Simulation summary

1. ordered TiPtSn₀.₂₅Si₀.₇₅ (No. 215): DFT (LDA) enthalpy of mixing ΔH_mix from the F4̄3m end members TiPtSn and TiPtSi 18.71 meV atom⁻¹, orientationally averaged effective hole mass (harmonic average) 0.756 m₀